Simulation summary

formula & functional & remark & dielectric layer mass density [g cm⁻³] & high-frequency dielectric constant of the insulator \\
\hline
a-ErYO$_{3}$ in contact with gallium nitride & r²SCAN & a learned potential made the glass & 6.78 & 3.76 \\
amorphous Si0.9Al0.1O1.95 on GaN & r²SCAN & a learned potential made the glass & 2.26 & 2.16 \\
a-Si$_{0.8}$Ta$_{0.2}$O$_{2.1}$ in contact with 4H-SiC & r²SCAN & a learned potential made the glass & 3.26 & 2.46 \\
a-Al$_{0.7}$Si$_{0.3}$O$_{1.65}$ in contact with gallium nitride & r²SCAN & a learned potential made the glass & 2.55 & 2.39 \\
a-Mg$_{0.6}$Y$_{0.4}$O$_{1.2}$ in contact with gallium nitride & r²SCAN & a learned potential made the glass & 3.97 & 3.34 \\
amorphous Al0.9Pr0.1O1.5 on GaN & r²SCAN & a learned potential made the glass & 3.36 & 2.79 \\
a-SiO$_{1.71}$N$_{0.19}$ in contact with gallium nitride & r²SCAN & a learned potential made the glass & 2.29 & 2.27 \\
a-Tb$_{2}$O$_{3}$ in contact with 4H-SiC & r²SCAN & a learned potential made the glass & 7.70 & 3.81 \\
a-Ca$_{0.6}$Zr$_{0.4}$O$_{1.02}$N$_{0.25}$ in contact with gallium nitride & r²SCAN & a learned potential made the glass & 3.74 & 3.98 \\
a-Ti$_{0.7}$La$_{0.3}$O$_{1.85}$ in contact with gallium nitride & r²SCAN & a learned potential made the glass & 4.50 & 4.58 \\